Q: What does Boltzmann equation in r2SCAN, with Mn's mass set to 300 give for cubic Co4MnS8 (space group F-43m, no. 216) (temperature: 300, mass of: Mn, mass: 300.0) (remark: without scattering by electrons or spins; metallic, and in good metals electrons carry most of the heat; the lattice part leaves out scattering by electrons, so may be too high)?
A: The mean lattice thermal conductivity at 300 K by the Boltzmann equation in r2SCAN, with one element's mass changed is 9.28 W/(m K), the lattice thermal conductivity in its best direction at 300 K by the Boltzmann equation in r2SCAN, with one element's mass changed is 9.28 W/(m K), the lattice thermal conductivity in its worst direction at 300 K by the Boltzmann equation in r2SCAN, with one element's mass changed is 9.28 W/(m K), the ratio of the best direction's lattice thermal conductivity to the worst's at 300 K by the Boltzmann equation in r2SCAN, with one element's mass changed is 1.00, the mean lattice thermal conductivity with one isotope of each element at 300 K by the Boltzmann equation in r2SCAN, with one element's mass changed is 9.30 W/(m K) and the lattice thermal conductivity along a at 300 K by the Boltzmann equation in r2SCAN, with one element's mass changed is 9.28 W/(m K).

Q: What does Ziman's formula (on r2SCAN's electron-phonon coupling, with PBEsol's spin-orbit correction) give for tetragonal ScTiNi2Sn2 (space group P-4m2, no. 115) (spin-orbit: if heavy)?
A: The rise of the phonon-limited resistivity with temperature at 300 K in r2SCAN, with any correction for spin-orbit coupling is 0.371 % per K.

Q: What does the Boltzmann equation for a metal (on r2SCAN's electron-phonon coupling, with PBEsol's spin-orbit correction) give for tetragonal Ta4SeS (space group P4mm, no. 99)?
A: The mean free path of electrons at 300 K in r2SCAN, with any correction for spin-orbit coupling is 3.1 nm, the phonon-limited resistivity at 300 K in r2SCAN, with any correction for spin-orbit coupling is 125.24 μΩ cm, the resistivity at 300 K of a square wire 8 nm wide in r2SCAN, with any correction for spin-orbit coupling is 131.7 μΩ cm, the Drude lifetime of the electrons at 300 K in r2SCAN, with any correction for spin-orbit coupling is 7.1 fs, the ratio of the highest to the lowest resistivity by direction is 2.74 and the phonon-limited resistivity at 300 K along the best direction is 98.71 μΩ cm.

Task: estimate the HSEsol result for Tl2SeCl6 (space group Fm-3m).
Answer: calculated least direct gap 3.41 eV, calculated band gap with spin-orbit coupling 3.16 eV, density 4.94 g/cm³ and energy above competing phases 4 meV/atom

Q: What does Boltzmann equation in r2SCAN give for rhombohedral V3MoO6 (space group R32, no. 155) (temperature: 300)?
A: The mean width of the phonons, as a share of their frequency, at 300 K by the Boltzmann equation in r2SCAN is 1.15 % and the share of the lattice thermal conductivity that is tunnelling between modes at 300 K by the Boltzmann equation in r2SCAN is 3.88 %.

Q: What does r2SCAN, with independent particles give for tetragonal Mg2FeAlPO3 (space group P4/nmm, no. 129)?
A: The film's extinction coefficient k at 193 nm is 1.07, the film's refractive index n at 193 nm is 1.89 and the thickness for an optical density of 3 at 193 nm is 99 nm.

Q: What does G₀W₀@r2SCAN give for trigonal SnSi3O8 (space group P3221, no. 154) (gap: G0W0)?
A: The calculated least direct gap by G0W0, before the exciton is 7.33 eV.

Q: What does DFT-r2SCAN give for the (001) surface of Hf2Ta2Rh (space group I4/mmm)?
A: The surface energy is 2.02 J/m².